{"formula": "Al4Te2SeS", "sg": "P3m1", "case": "on the lattice of Ga4Te2SeS", "xc": "PBEsol+D3", "hole effective mass (harmonic mean over directions) [m_0]": 0.258}
{"formula": "γ-MgH2", "sg": "Pbcn, #60", "case": "-1% (001) biaxial strain", "xc": "PBE", "hole effective mass (harmonic mean over directions) [m_0]": 1.283, "E(ε) − E(0) [meV/atom]": 0.747, "direction-averaged in-plane stress σip (positive for tension) [GPa]": -1.046}
{"formula": "wurtzite GaAs", "sg": "P63mc, #186", "case": "ε_[11-20] = -2.25%, uniaxial", "lab value": "unstrained GaAs (phase not stated): hole mass 0.082 m_e (smallest effective mass)", "xc": "LDA", "hole effective mass (harmonic mean over directions) [m_0]": 0.075, "E(ε) − E(0) [meV/atom]": 4.423, "uniaxial stress (tension positive) [GPa]": -2.835}
{"formula": "cubic BaTiO3", "sg": "Pm-3m, #221", "case": "+1.5% strain along the [110] axis, no transverse cell relaxation", "xc": "r2SCAN", "hole effective mass (harmonic mean over directions) [m_0]": 1.132}
{"formula": "monoclinic Na2Cu2TeO6", "sg": "C2/m, #12", "case": "ε_[001] = +1.5%, uniaxial", "xc": "r2SCAN", "remark": "doubtful", "hole effective mass (harmonic mean over directions) [m_0]": 3.635}
{"formula": "pyrochlore La2Ti2O7", "sg": "Fd-3m", "case": "+1% biaxial strain in the (001) plane", "xc": "r2SCAN", "hole effective mass (harmonic mean over directions) [m_0]": 0.673, "E(ε) − E(0) [meV/atom]": 2.361, "direction-averaged in-plane stress σip (positive for tension) [GPa]": 3.131}
{"formula": "matlockite-type SrFBr", "sg": "P4/nmm", "xc": "LDA (VWN)", "remark": "doubtful", "hole effective mass (harmonic mean over directions) [m_0]": 1.073}
{"formula": "orthorhombic ordered Ga0.8Al0.2P", "sg": "Imm2, #44", "case": "-0.5% (010) biaxial strain", "xc": "PBE", "hole effective mass (harmonic mean over directions) [m_0]": 0.233, "E(ε) − E(0) [meV/atom]": 0.615, "direction-averaged in-plane stress σip (positive for tension) [GPa]": -0.868}
{"formula": "tetragonal ordered In0.6Al0.4P", "sg": "I-4m2, #119", "case": "-2% (001) biaxial strain", "xc": "r2SCAN+D4", "hole effective mass (harmonic mean over directions) [m_0]": 0.276}
{"formula": "monoclinic ZnCd2WN4", "sg": "Pc, #7", "case": "+1.5% (001) biaxial strain", "xc": "PBEsol", "hole effective mass (harmonic mean over directions) [m_0]": 1.230, "E(ε) − E(0) [meV/atom]": 3.614, "direction-averaged in-plane stress σip (positive for tension) [GPa]": 2.851}
{"formula": "rhombohedral ordered Hg0.5Zn0.5S", "sg": "R3m, #160", "xc": "PBEsol", "hole effective mass (harmonic mean over directions) [m_0]": 0.146}
{"formula": "monoclinic ScGaO3", "sg": "C2/m, #12", "case": "-3% strain along the [100] axis, no transverse cell relaxation", "xc": "PBEsol", "hole effective mass (harmonic mean over directions) [m_0]": 1.226, "E(ε) − E(0) [meV/atom]": 7.638, "uniaxial stress (tension positive) [GPa]": -6.501}